hybrid DFT (HSE06) predicts that the (0 0 1) surface of CeO (cerium monoxide) (Fm-3m) (d_slab = 14.8 Å) has a theoretical band gap of 0.00 eV.
M06-SX gives ordered Cd0.8Hg0.2S0.4Se0.6 (Cm) a theoretical band gap of 1.41 eV.